formula & system & functional & remark & ionisation energy (from the bulk band edge, mean of both faces) [eV] \\
\hline
free-standing (100) slab of polar orthorhombic (Pca21) HfO$_2$ with 6 cation layers & polar axis c, with 2 × (O added as a peroxide) on each face per 25 Å² cell & r2SCAN+rVV10 & the same calculation in HSE06 missed its lab check; the k-mesh can miss a band edge & 9.13 \\
isolated slab with 5 metal-atom layers built from bulk P21/c Hf$_{0.5}$Zr$_{0.5}$O$_2$ in the ($\bar{1}$11) orientation & Hf and Zr in alternate planes, in-plane lattice relaxed, with areas as cut, bare & r2SCAN+rVV10 & the same calculation in HSE06 missed its lab check; the k-mesh can miss a band edge & 7.21 \\
isolated slab with 5 metal-atom layers built from bulk P21/c ZrO$_2$ in the (111) orientation & with 2 × (O replaced by NH) on each face per 49 Å² cell & one-shot HSE06 on r2SCAN+rVV10 orbitals and geometries & this method missed its lab check; sensitive to the arrangement of H; the k-mesh can miss a band edge & 7.02 \\